DFT results

monoclinic CdMgO<sub>8</sub>W<sub>2</sub> in #3 | PBE | mean distance from the Cd site to its 6 nearest neighbours: 2.290 Å
Cd5ZnO6 in P2/m | r²SCAN | mean distance from the Cd site to its 6 nearest neighbours: 2.351 Å
monoclinic CdPb<sub>5</sub>S<sub>4</sub>Se<sub>2</sub> in #12 | PBE | mean distance from the Cd site to its 6 nearest neighbours: 2.881 Å